Simulation summary

Ga₂AlN₂P in Cm, substitutional Cd on the Ga site (site 2 of 4), 1 out of 8 | PBE | energy of substitution: 1.11 eV
ZrVP in Pnma, neutral vacancy on the vanadium sublattice, 24-atom supercell, referenced to the pure elements | PBE (remark: doubtful: it includes the strain energy of another functional's geometry) | formation enthalpy: 1.93 eV
K2Ag8Te3Se3 in Pmm2 | r2SCAN+D3(BJ)-ATM+SOC | density of states within about 0.4 eV of the Fermi energy: 0.334 states/eV per atom
La₂GaAlO₆ in R3̄, substitutional Pb on the Ga site, 1 out of 4 | PBE+D3(BJ) | computed width of the largest electronic gap close to EF: 2.229 eV | computed E_gap (HOMO-LUMO): 0.399 eV
Cr2AsPS8, sheet | HSE06 | CBM depth below vacuum: 4.96 eV
perovskite KNiF3 in Pm-3m, neutral F vacancy, 40-atom cell | r2SCAN (remark: doubtful) | total spin moment ms of the cell: 0.139 μ_B | maximum site-projected spin moment: 1.678 μ_B
TaNbCN in P3m1 | optB88-vdW | density of states within about 0.4 eV of the Fermi energy: 0.382 states/eV per atom
L12 Ni₃Fe(111) surface, t_film = 4.1 Å | BLYP | vacuum work function: 4.49 eV
CuPt-ordered Ga₂AsSb(112̄0) surface, t_film = 10.6 Å | PBE | CBM depth below vacuum: 4.21 eV
cubic spinel CuRh₂O₄ | PBEsol | magnetic moment: 0.11 μB per atom
Cs₃KAg₂Bi₂ in Pm | PBE | mean atomic volume: 44.0 Å3/atom
Cu₂GaAlSe₄ in I4̄ | LDA | unit-cell parameter a: 5.504 Å | c lattice constant: 10.95 Å